ZrNb3CN3 (P3m1), (11-20) surface, 7.6 Å film by MS-B86bl → work function Φ 3.71 eV
PuNiC$_{2}$(0 1 0) (Amm2), 6.8 Å slab by r²SCAN (remark: doubtful: the cell isn't fully relaxed) → work function Φ 3.67 eV
CuTiGe(0 1 0) (Pnma), 7.6 Å slab by GGA-PBEsol → work function Φ 4.41 eV
Mn$_{4}$GaAl, film with its surfaces parallel to the (100) planes, ~8 Å thick ({110} of the parent tetragonal lattice) by r²SCAN (remark: doubtful) → work function Φ 4.58 eV
Pd4AuIn (C2/m), (100) surface, 8.4 Å film by r²SCAN+SOC → work function Φ 4.60 eV
HfPd5Cu2 (I4/mmm), (100) surface, 10.0 Å film by r²SCAN → work function Φ 4.52 eV
Pd$_{2}$NiAu(10$\bar{1}$0) (R$\bar{3}$m), 5.6 Å slab by r²SCAN → work function Φ 4.88 eV
Ti$_{2}$In$_{2}$N(10$\bar{1}$1) (R$\bar{3}$m), 10.8 Å slab by GGA-PBEsol → work function Φ 3.54 eV
SrPd$_{2}$Ge$_{2}$(1 0 0) (I4/mmm), 8.7 Å slab by r²SCAN → work function Φ 3.85 eV
NaBa$_{2}$RuO$_{6}$, film with its surfaces parallel to the (110) planes, thickness ~12 Å, C replacing the outermost O atoms by r²SCAN → work function Φ 5.08 eV
B20 CrGe(0 0 1) (P2$_{1}$3), 9.4 Å slab by GGA-PBEsol (remark: doubtful) → work function Φ 4.35 eV
CaAg$_{2}$Ga$_{2}$(1 0 0) (P4/nmm), 4.3 Å slab by r²SCAN → work function Φ 3.96 eV
Co3NiCu2 (P-6m2), (11-20) surface, 7.4 Å film by HISS → work function Φ 4.31 eV
Ti(11$\bar{2}$0) (R$\bar{3}$m), 7.2 Å slab by HSE12s → work function Φ 3.36 eV; vs measured: Ti (P63/mmc): work function 4.1 eV (photoelectric)
Ni$_{2}$SnAs(0 0 1) (Pmmn), 6.5 Å slab by r²SCAN+rVV10 → work function Φ 3.97 eV
Sc4AsS3 (I4/mmm), (100) surface, 13.1 Å film by HSE → work function Φ 2.89 eV
ScZr2In3 (Cmmm), (100) surface, 13.2 Å film by r²SCAN → work function Φ 3.87 eV
Ba$_{2}$Y$_{2}$Bi$_{2}$S(1 0 0) (I4/mmm), 5.2 Å slab by GGA-PBEsol → work function Φ 2.37 eV
Au$_{2}$In$_{3}$, film with its surfaces parallel to the (0001) planes, thickness ~13 Å, Pd replacing the outermost In atoms by r²SCAN (remark: doubtful) → work function Φ 4.64 eV
IrCo$_{7}$Ni$_{2}$(1 0 0) (C2/m), 12.5 Å slab by r²SCAN → work function Φ 4.44 eV
TiPt$_{2}$Al$_{4}$(11$\bar{2}$0) (R$\bar{3}$m), 10.7 Å slab by HSE (remark: doubtful) → work function Φ 4.57 eV
Sc5Ru4In (P4/mmm), (101) surface, 9.4 Å film by r²SCAN+SOC → work function Φ 3.60 eV
CaLa4Te5 (I4/mmm), (110) surface, 12.7 Å film by GGA-PBEsol → work function Φ 2.99 eV
Mo2Ru5 (R-3m), (11-20) surface, 4.0 Å film by LDA → work function Φ 4.19 eV